{"formula": "amorphous Fe42Co35B15C8", "xc": "DFT (r2SCAN)", "remark": "a learned potential made the glass", "density [g/cm³]": 7.717, "mean coordination": 11.8, "mean bond length [Å]": 2.425, "formation energy [eV/atom]": 0.0842}